DFT results

We ran r2SCAN with spin–orbit coupling on triclinic CdAuO2 (space group P-1, no. 2) and found that its valence spin splitting is 0.00 meV, its valence spin splitting coefficient α is 0.00 eV Å, its conduction spin splitting is 0.00 meV and its conduction spin splitting coefficient α is 0.00 eV Å.